HSE gives C<sub>15</sub>H<sub>14</sub>BrN<sub>3</sub>O<sub>2</sub>S [P-1] a computed smallest valence-to-conduction band separation at the same k-point of 3.14 eV and a computed band gap including spin-orbit coupling of 3.11 eV. r²SCAN gives CaLa3Mg4 [Pmmm] a K<sub>0</sub> of 32 GPa. r2SCAN+rVV10 predicts that C3H3O3F4 [C2/c] has an electron density-of-states effective mass of 5.0 m₀, a N<sub>c</sub> at room temperature of 2.8e+20 cm⁻³, an energy offset of the second conduction band from the first of 0.00 eV, a hole eff. mass of 5.3 m₀, a m<sub>dh</sub>* of 14 m₀ and a 300 K effective density of valence-band states N<sub>V</sub> of 1.3e+21 cm⁻³. r²SCAN gives orthorhombic-I zirconium(IV) oxide a Zr 4d electron count per atom (filled states) of 1.7, a zirconium 4d band centre (filled states only, valence band top at zero) of -3.20 eV, an O 2p electron count per atom (filled states) of 4.9 and an oxygen 2p band centre (filled states only, valence band top at zero) of -2.18 eV. r²SCAN gives FrNH<sub>2</sub> [P2<sub>1</sub>/m] an energy above hull (E<sub>hull</sub>) of 0.0 meV atom⁻¹, a density of 5.17 g/cm³ and a spin-orbit-corrected formation energy per atom of -0.366 eV per atom. r²SCAN predicts that KAm(NH<sub>2</sub>)<sub>4</sub> [C2/c] has an electron effective mass m* of 6.70 m₀. r²SCAN gives TaMnAl [Imma] a minimum Mn–Mn interatomic distance of 2.46 Å, a NN Mn–Al separation of 2.52 Å and a NN Ta–Al separation of 2.93 Å. r2SCAN+rVV10 predicts that Sr<sub>2</sub>AgAuAs<sub>2</sub> [P-6m2] has a mean atoms-in-molecules (AIM) charge on Sr of 1.45 e, a mean atoms-in-molecules (AIM) charge on Ag of -0.27 e, a mean atoms-in-molecules (AIM) charge on Au of -0.70 e and a mean atoms-in-molecules (AIM) charge on As of -0.97 e.